DFT results

DFT-r2SCAN gives MgBeSn<sub>2</sub>As<sub>4</sub> (I-4) (remark: signs depend on the cell's orientation) a second harmonic generation (SHG) coefficient d<sub>14</sub> of 72.2 pm/V and a second harmonic generation (SHG) coefficient d<sub>31</sub> of 33.9 pm/V.

DFT-r2SCAN predicts that ordered W<sub>0.75</sub>Mo<sub>0.25</sub>SeS (P3m1) (remark: signs depend on the cell's orientation) has a second harmonic generation (SHG) coefficient d<sub>22</sub> of -4.85 pm/V, a second harmonic generation (SHG) coefficient d<sub>33</sub> of 1.15 pm/V and a second harmonic generation (SHG) coefficient d<sub>31</sub> of 0.43 pm/V.

DFT-r2SCAN predicts that BaLa<sub>4</sub>Si<sub>3</sub>O<sub>13</sub> (P6<sub>3</sub>) (remark: signs depend on the cell's orientation) has a second harmonic generation (SHG) coefficient d<sub>33</sub> of -0.21 pm/V and a second harmonic generation (SHG) coefficient d<sub>31</sub> of 0.06 pm/V.

DFT-r2SCAN gives zinc-blende BeS (remark: signs depend on the cell's orientation) a second harmonic generation (SHG) coefficient d<sub>14</sub> of 2.68 pm/V.